DFT results

Within r2SCAN, Hf2Al3 (space group P4/m) is found to have a unscreened plasma energy of free electrons of 3.65 eV, a least unscreened plasma energy over polarisations of 3.35 eV, a lowest plasmon of 16.87 eV, a sunlight absorbed by an opaque piece of 43 %, a daylight through a 10 nm film of 22 % and a width of hyperbolic range of 0.00 eV.
Within r²SCAN+U, Rb2ScPu3O12 (space group C2/m) is found to have an electrons per atom (filled shells, Pu 5f) of 4.7, a band centre from the valence band top (filled shells, Pu 5f) of -2.03 eV, an electrons per atom (filled shells, O 2p) of 4.5 and a band centre from the valence band top (filled shells, O 2p) of -2.62 eV.
Within r²SCAN+rVV10, Ba4Tb2Cd3S10 (space group Cmc21) is found to have an electron density of states mass of 0.57 m_e, an effective density of conduction states at 300 K of 1.1e+19 per cm³, a distance to the next conduction band of 0.00 eV, a hole mass of 1.5 m_e, a hole density of states mass of 2.3 m_e and an effective density of valence states at 300 K of 8.6e+19 per cm³.
Within r²SCAN+rVV10, Rb2LaNpTe4 (space group P2/m) is found to have a hole mass (at 3° from the normal to the bc plane) of 1.9 m_e, a hole mass (along b) of 3.4 m_e and a hole mass (at 3° from c) of 6.3 m_e.